According to r²SCAN+SOC, Nb2Hf4C3N3 [P2/m, No. 10] has a density of electronic states g(E) within roughly 0.4 eV on either side of the Fermi level of 0.267 states/eV per atom.
At the hybrid DFT (HSE06) level, the CuAuCaGe2 (100) surface [I-4m2, No. 119] (film 10.6 angstroms in thickness) shows a density of electronic states g(E) within roughly 0.2 eV on either side of the Fermi level of 0.357 states/eV per atom.
At the hybrid DFT (HSE06) level, a neutral Ba vacancy defect (8-fold site) in PtBa3As4 [Immm, No. 71] (relative to the pure elements, supercell of 40 atoms) (remark: doubtful: it includes the strain energy of another functional's geometry) shows a defect formation enthalpy ΔHf of 3.75 eV.
According to DFT (r2SCAN), Cu at the Au position (site 1 of 3) in Au3PtY4 [Pmm2, No. 25] (sublattice concentration 1/12) has a lattice constant a of 3.763 Å, a cell length b of 4.604 Å, a unit-cell edge length c of 10.74 Å, an avg. dopant–NN distance (9 neighbors) of 2.943 Å and a ΔV/V (per-atom volumes) of -0.550 %.
According to rMS-RPBEl, WSi2C3 [I-4m2, No. 119] has a density of electronic states g(E) within roughly 0.2 eV on either side of the Fermi level of 0.539 states/eV per atom.
According to DFT (PBEsol), AuCo2Zr3 [P4/mmm, No. 123] has a largest single-site spin moment (m_max) of 0.000 Bohr magnetons and a spin polarisation in the vicinity of the Fermi level of 7.64 %.
According to hybrid DFT (HSE06), a neutral In vacancy defect in Rh6In3B2Sn2 [P-62m, No. 189] (supercell of 26 atoms) has a density of electronic states g(E) within roughly 0.4 eV on either side of the Fermi level of 0.297 states/eV per atom.
At the r²SCAN+D4 level, AlGa4InSb6 [Cm, No. 8] shows a formation energy per atom of -0.20 eV per atom.
According to PET-OMat-S (machine-learned potential), Se substituting for As in chalcopyrite CdSiAs2 [I-42d] (1 in 16) has a substitution energy E_sub of -0.02 eV.
At the DFT (PBEsol) level, AgAu3Sc2 [P4mm, No. 99] shows a formation energy per atom of -0.74 eV per atom.
According to MGGAC, the Zn3CdS2Te2 (11-20) surface [P3m1, No. 156] (film 10.3 angstroms in thickness) has a computed Eg (direct) of 2.425 eV.
At the r²SCAN+rVV10 level, the Nb3TiC2As2 (11-20) surface [P3m1, No. 156] (film 6.5 angstroms in thickness) shows a vacuum work function of 4.26 eV.
At the HISS level, a slab model of the (10-11) surface of SiO2 (with a thickness of about 14 Å) shows an ionization potential of 8.78 eV.
At the r²SCAN+D3(BJ)-ATM level, Y substituting for Nb (6-fold site) in Nb3B2 [P4/mbm] (1 in 18) (remark: doubtful: it includes the strain energy of another functional's geometry) shows a substitution energy E_sub of 2.53 eV.
At the DFT (LDA) level, Al substituting for Fe in PdFeCl4 [I-4] (1 in 4) shows a total magnetization of the cell of 11 Bohr magnetons and a largest single-site spin moment (m_max) of 3.437 Bohr magnetons.
According to r²SCAN+D3(BJ)-ATM, W5Ta4 [I4/mmm, No. 139] has a V/N of 16.6 Å3/atom.